Calculated properties

r2SCAN+rVV10 run on WF6 on the hydrogen-terminated diamond (111) surface (one H per top-layer C atom), coverage 1.14 per nm², intact (remark: not checked against measurements; the gap nearly closes, so it's sensitive to the cell and method) finished: adsorption energy (negative if bound) = -0.45 eV
optB88-vdW//rev-vdW-DF2 run on CH4 adsorbed on Si-terminated NbSi2(10-12) precovered with 3.9 Cl per nm², 1.53 nm² cell (remark: the same calculation in rev-vdW-DF2 missed its lab check on clean surfaces) finished: adsorption energy (negative if bound) = -0.21 eV, change in adsorption energy from the clean surface (positive if weaker) = -0.03 eV
rev-vdW-DF2//r2SCAN+rVV10 run on OH on (2×2)-reconstructed GaAs(100) with one H per surface As dimer, coverage 0.78 per nm², intact (remark: not checked against measurements; at best metastable, as a reacted form is lower in r2SCAN+rVV10; a bond of the surface opens) finished: adsorption energy (negative if bound) = -2.51 eV
ωB97M-V//r2SCAN+rVV10 run on CO2 adsorbed on fluorinated bixbyite In2O3(111), with 3.4 bridging F per nm², coverage 0.56 per nm², intact (remark: not checked against measurements; a bond of the surface opens) finished: adsorption energy (negative if bound) = -0.54 eV
RPBE-D3//r2SCAN+rVV10 run on Si2H6 adsorption on Si0.5Ge0.5(100), each dimer OH-terminated at Si and H-terminated at Ge, in an alternating (zigzag) arrangement along the row, coverage 0.82 per nm², intact (remark: not checked against measurements; one random arrangement of the alloy; at best metastable, as a reacted form is lower in r2SCAN+rVV10) finished: adsorption energy (negative if bound) = -0.37 eV
rev-vdW-DF2 run on Al(CH3CH(CH2)CH3)3 adsorbed on Al/Sc-terminated Al3Sc(111) precovered with 2.0 (MeCp) per nm², 2.03 nm² cell (remark: this method missed its lab check on clean surfaces) finished: adsorption energy (negative if bound) = -1.34 eV
RPBE-D3//r2SCAN+rVV10 run on EtSH adsorbed on bare anatase TiO2(001), coverage 0.78 per nm², intact (remark: not checked against measurements; the real surface's reconstruction is left out; the surface is metastable, as it has a lower form; at best metastable, as a reacted form is lower in r2SCAN+rVV10; a bond of the surface opens) finished: adsorption energy (negative if bound) = -1.03 eV
r2SCAN+rVV10//rev-vdW-DF2 run on Al(C2H5)3 adsorbed on Al-terminated γ-TiAl(110) precovered with 2.9 CH3CH(CH3)O per nm², 1.37 nm² cell (remark: the same calculation in rev-vdW-DF2 missed its lab check on clean surfaces; it may split as it lands; the slab's lower magnetic state isn't used) finished: adsorption energy (negative if bound) = -1.15 eV
HSE06-D3//r2SCAN+rVV10 run on acetic acid adsorbed on GaN(0001), with three Cl for every four top Ga atoms, coverage 0.95 per nm², intact (remark: not checked against measurements; the slab has an unscreened polarization field; a bond of the surface opens) finished: adsorption energy (negative if bound) = -0.80 eV
HSE06-D3//r2SCAN+rVV10 run on SiH(NMe2)3 adsorbed on α-cristobalite SiO2(101) with 4.9 F per nm², coverage 0.61 per nm², intact (remark: not checked against measurements) finished: adsorption energy (negative if bound) = -0.66 eV
optB88-vdW//rev-vdW-DF2 run on Ir(hfac)(CO)2 adsorbed on Ir(211) precovered with 7.7 NH per nm², 1.82 nm² cell, hfac: hexafluoroacetylacetonate (remark: the same calculation in rev-vdW-DF2 missed its lab check on clean surfaces; an adsorbed state may be short-lived; it may split as it lands) finished: adsorption energy (negative if bound) = -1.76 eV
rev-vdW-DF2 run on SiH3Cl(ads) on the mixed Sc–Si termination of ScSi(010) (unit cell edges c < a < b) (remark: this method missed its lab check; some starts fell apart, so it may be short-lived) finished: adsorption energy (negative if bound) = -1.24 eV, formation energy (against SiH4(g), HCl(g) and H2(g)) = -2.00 eV